Simulation summary

compound; case; theory; remark; mean ICOHP per S–Ir bond, added S with 4 Ir neighbours [eV]; ⟨ICOBI⟩(S–Ir), added S, CN_Ir = 4
S-covered Ir(100) at a coverage of 3.4 S atoms/nm², starting from the clean surface; A = 1.18 nm² per surface cell; r2SCAN+rVV10; from a provisional projection; -2.72; 0.42